First-principles data

When a C atom (bonded to 3 H and N; one of 6 alike) of gaseous (cyclopentadienyl)tris(dimethylamido)hafnium (HfCp(NMe2)3) (gas phase, single molecule) is calculated with PBEsol ΔSCF on r²SCAN+rVV10 geometries (remark: its lab check passed, but lacked some of these elements), the core-level C 1s binding energy (from the vacuum level, calibrated to one measured line) is 290.72 eV and the core-level C 1s binding-energy shift (relative to C bonded to 4 H in gaseous CH4) is -0.12 eV.

When an O atom (bonded to 3 In and 1 Zn; 3.42 Å from the defect) at an O vacancy holding one H (charge -1; as H on metal; the missing O was bonded to 1 In, 1 Ga and 1 Zn; nearest metals Ga at 1.7 Å, Zn at 1.9 Å, Zn at 2.9 Å, In at 3.2 Å and In at 3.6 Å) in a-InGaZnO₄ at a low density of 5.24 g/cm³ is calculated with HSE06 on r²SCAN geometries (remark: such values missed their lab check; a learned potential made the glass; it may ionize in a larger cell; metals trap two of the electrons, and in HSE06 such forms are almost never as stable as charge +1), the quadrupole coupling C_Q of ¹⁷O is 3.78 MHz.

We ran ωB97M-V//r²SCAN+rVV10 on the reaction N-H* + HfCl4 → N-HfCl3* + HCl at a full inhibitor layer of butylamine (bound by BuNH2 → C4H11N*; 1.7 per nm²), less one molecule per cell, on amorphous Si3N4 with 4.3 NH2 and 4.3 NH per nm² (1.16 nm² cell) (remark: not checked against measurements; from a constrained structure, not a true saddle; its edge-sharing tetrahedra may be unusually reactive; one patch of a glass that a learned potential made; the products lie above the transition state; the slab has a lower form) and found that its transition-state energy (relative to the separated reactants) is -1.78 eV and its shift of the transition-state energy by the inhibitor (inhibited less uninhibited surface, each at its best site) is -0.46 eV.

When the conversion of adsorbed Mo(NH₂)F₂ to adsorbed Mo(HF)(NH)F on Mo/N-terminated β-Mo₂N(001) is calculated with optB88-vdW//rev-vdW-DF2 (remark: the same calculation in rev-vdW-DF2 missed its lab check), the activation barrier from the adsorbed reactant is 1.54 eV.

When the transformation of H₂O₂ plus GeH₂(SiH₃)₂ into GeH₂(OOH)(SiH₃) plus SiH₄ under aqueous conditions (purely implicit solvation in pure water, undissociated molecules at 1 M) is calculated with LC-ωPBE-D3(BJ)/SMD//B3LYP-D4 (remark: checked against only a few measurements), the Gibbs energy of reaction at 25 °C is 13.7 kJ/mol.

When B2 AuMg (r2SCAN-optimized geometry) is calculated with r²SCAN + SOC + Boltzmann transport with a constant mean free path (remark: the same calculation in r2SCAN missed its lab check), the ordinary weak-field Hall coefficient at 295 K (negative if electron-like) is -0.270 ×10⁻¹⁰ m³/C.

When splitting of chemisorbed Nb(CH₃) into adsorbed Nb(CH₂) and a hydrogen adatom on Si-terminated NbSi₂(10-12) is calculated with RPBE//rev-vdW-DF2 (remark: this method puts whole depositions too far uphill), the reaction energy (each species adsorbed separately) is 0.33 eV.

We ran DFT-LDA on layered hexagonal Al₀.₇₅Sc₀.₂₅N doped with 12.5 cat% Y, held flat (fully relaxed, single Al₃₀Sc₁₂Y₆N₄₈ SQS) (remark: not checked against measurements) and found that its lattice constant a is 3.462 Å and its lattice constant c is 4.320 Å.

When the etch step (*Ge)(*GeH)(*Si)SiH + H2O(g) + H2O(g) → (*Ge)(*GeH)(*Si)Si(OH) + H2(g) + H2O(g) (H2O replacing H, with a second H2O as the proton's relay) on Si₀.₅Ge₀.₅(100)-(2×1) with one H per dimer atom (starting geometry around one Si atom: bonds of 1.49 Å (Si-H), 2.36 Å (Si-Si), 2.40 and 2.45 Å (Si-Ge), in a cell of 1.22 nm²) is calculated with rev-vdW-DF2//r²SCAN+rVV10 (remark: not checked against measurements; one random arrangement of the alloy), the co-adsorption energy of both molecules before reaction (negative if bound) is -0.55 eV, the reaction energy (from the separated reactants to the separated products) is -0.60 eV, the reaction energy (from the separated reactants to the adsorbed products, before desorption) is -1.03 eV and the desorption energy of both gaseous products is 0.43 eV.

When an F atom (in F5Mo; bonded to Mo) of the adsorbed product of the step O-H* + MoF6 → O-MoF5* + HF on hydroxylated α-Al₂O₃(0001) (15.3 bridging OH/nm²) (0.73 nm⁻² coverage) is calculated with r²SCAN ΔSCF on r²SCAN+rVV10 geometries (remark: its lab check passed, but had no case like this; the product may have lower forms; less sure, as electrons probably drifted into a level that the hole pulls down; a charge-transfer final state, so the main line may lie higher), the core-level F 1s binding energy (from the vacuum level of the adsorbate-free surface, calibrated to one measured line) is 688.70 eV.

When a single gas-phase pair of neutral Li and Zn atoms (Zn → Li (at rest), vs. E_lab, classical scattering on the repulsive part of V(r), lowest state found) is calculated with scalar-relativistic r²SCAN (remark: not checked against measurements), the nuclear stopping cross section (at 1042 eV) is 285 eV Å², the nuclear stopping cross section (at 3126 eV) is 429 eV Å², the nuclear stopping cross section (at 10421 eV) is 570 eV Å² and the nuclear stopping cross section (at 31262 eV) is 660 eV Å².

We ran transition-state theory with Eckart tunneling on PBE0-D3(BJ)//ωB97X-D3(BJ) on the gas-phase oxidative addition RhCl(PF3)2 + HCl → RhHCl2(PF3)2 (remark: the same calculation in ωB97M-V missed its lab check on rates; overstated, as the saddle lies below the reactants; may be far slower at low pressure) and found that its log10 of the rate constant in cm³ molecule⁻¹ s⁻¹ (100 °C, high-pressure limit) is -10.9, its log10 of the rate constant in cm³ molecule⁻¹ s⁻¹ (200 °C, high-pressure limit) is -11.3, its log10 of the rate constant in cm³ molecule⁻¹ s⁻¹ (300 °C, high-pressure limit) is -11.6 and its log10 of the rate constant in cm³ molecule⁻¹ s⁻¹ (400 °C, high-pressure limit) is -11.8.

We ran rev-vdW-DF2 on B in place of one Mo atom 2.3 Å below the Mo/Si-terminated tetragonal MoSi2(110) surface (B relaxes off the site) (remark: this method missed its lab check on pure metals; metastable, as the impurity lies lower away from the site; reference state: metastable, as the impurity lies lower away from the site) and found that its segregation energy (from the like site 4.6 Å deep, negative if this site is favored) is -0.91 eV.

When an O atom (bonded to 3 In and 1 Zn; 2.71 Å from the defect) at interstitial H (charge -1; as H on metal; nearest metals Zn at 1.7 Å, Zn at 1.8 Å, In at 2.1 Å, In at 3.1 Å and In at 3.3 Å) in In-Ga-Zn oxide (amorphous, 2:1:1 metal atomic ratio) is calculated with r2SCAN meta-GGA (remark: not checked against measurements; a learned potential made the glass; usually not the lowest form at this charge; without the cell's charged background, about 0.2 eV higher per unit of positive charge; with the core hole its sign may differ), the initial-state O 1s binding-energy shift (relative to its element's mean in the defect-free film) is -0.02 eV and the initial-state O 1s binding-energy shift (relative to the same atom without the defect) is -0.04 eV.

We ran CCSD(T)//ωB97X-D3(BJ) on dissociative electron attachment to gas-phase NbFCl₂ yielding NbCl₂⁻ + F (remark: not checked against measurements; a ground state's spin is unsure) and found that its thermochemical threshold energy at 0 K is 4.43 eV.

When V_N near the Si₄O₅N₂/Si(001) interface (distance to interface 2 = 1.0 Å, in a-Si₄O₅N₂, Si coordination number 3) is calculated with HSE06 hybrid DFT (remark: one site in one model; one charge is only metastable; the defect moves or rebonds away from this site; this method missed its lab check), the vertical level above valence band of Si (charge -1 to 0) is 1.06 eV, the relaxation energy after the vertical transition (charge -1 to 0) is 0.20 eV and the mass-weighted displacement ΔQ between the charge states (0/-1) is 2.1 amu^½ Å.

We ran RPBE//rev-vdW-DF2 on loss of H from cyclo[C(C(C)(CH₃))CCC(CH)CHCH]* to the surface, giving cyclo[C(C(C)(CH₃))CCC(C)CHCH]* + H*, on Ru(0001) and found that its activation barrier from the adsorbed reactant is 0.54 eV.

When the homogeneous gas reaction ZrCl₄ + H → ZrCl₃ + HCl (abstraction by H) is calculated with ωB97M-V//ωB97X-D3(BJ) (remark: this method missed its lab check on activation energies), the activation enthalpy at 298 K (from separated reactants, doublet path) is 41.2 kJ/mol.

When a surface O atom (bonded to 3 Ti; accepting an H bond from N; 0.1 Å below the adsorbate-free surface's top heavy atom; one of 3 alike) beside reacted Mo(NMe2)4 (turned into C8H27MoN4 (with H3 from the slab, on O)) on O-terminated TiN(111) (1 ML of O on the sites of the next N layer, with H on one third of the O atoms) (1.08 nm⁻² coverage) is calculated with r²SCAN on r²SCAN+rVV10 geometries (remark: an idealized termination; other products may be lower), the Bader charge of O (ground state) is -1.24 e, the Bader charge of O (with the core hole, counting its charge) is -0.81 e and the range of the initial-state O 1s shifts over the like atoms (highest less lowest) is 0.06 eV.

We ran r²SCAN+rVV10 with HSE06 band edges on the Moᵢ defect in cubic AlSb (remark: a lower state may be missing) and found that its lowest stable charge is 0.00 e.

We ran DFT (PBEsol) on (Zn, Si) co-doped layered hexagonal AlN with 25% Zn and 25% Si on the cation sites, layers held flat (fully relaxed, single Al₂₄Zn₁₂Si₁₂N₄₈ SQS) (remark: not checked against measurements) and found that its lattice constant a is 3.279 Å and its lattice constant c is 4.265 Å.

We ran r2SCAN meta-GGA on an O atom (bonded to 2 In and 1 Zn; to 2 In and 2 Zn without the defect; 2.60 Å from the defect) at interstitial H (charge -1; as a hydroxyl; nearest metals Zn at 2.3 Å, Zn at 2.4 Å, In at 2.5 Å, Zn at 2.8 Å and Zn at 3.1 Å) in In-Ga-Zn oxide (amorphous, 1:1:2 metal atomic ratio) (remark: such values missed their lab check; a learned potential made the glass; metals trap two of the electrons, and in HSE06 such forms are almost never as stable as charge +1; the sign means little, as η is near 1) and found that its quadrupole coupling C_Q of ¹⁷O is 3.79 MHz and its field-gradient asymmetry η is 0.99.

When HF adsorbed on Si/Ti-terminated C54-TiSi2(131) (axes a < b < c) is calculated with detailed balance with unit sticking on optB88-vdW//rev-vdW-DF2 (remark: the same calculation in rev-vdW-DF2 missed its lab check on binding energies), the log10 of the desorption rate constant in s⁻¹ (200 °C) is 6.2, the log10 of the desorption rate constant in s⁻¹ (300 °C) is 7.8 and the log10 of the desorption rate constant in s⁻¹ (400 °C) is 8.8.

We ran optB86b-vdW on a 5-layer stack of BN in Ab Bc Ab Bc Ab stacking (site order: bottom to top, uppercase = anion) (remark: not checked against measurements) and found that its valence band maximum relative to the vacuum above is -6.006 eV and its conduction band minimum relative to the vacuum above is -1.696 eV.